First-principles data

We ran PBEsol on S impurity at the Σ5 (210)[001] symmetric tilt grain boundary in face-centered cubic Rh (one solute per 0.81 nm² of boundary area) (remark: the same calculation in r2SCAN missed its lab check) and found that its segregation energy at the most stable site, relative to a substitutional site in bulk Rh (negative = favorable segregation) is -1.75 eV.